Computed values

With rev-vdW-DF2, we obtain for the reaction Ta(HN(CH3)2)N* → TaN* + HN(CH3)2* on N-terminated ε-TaN(10-11) a tantalum-nitrogen distance in the activated complex (bond being broken) of 2.70 Å, a transition-state imaginary-mode wavenumber with immobile slab atoms, sign dropped of 146 cm-1, a q_Bader(ads) at the TS of -0.48 e and a zero-point vibrational energy correction to the forward reaction barrier of -0.05 eV.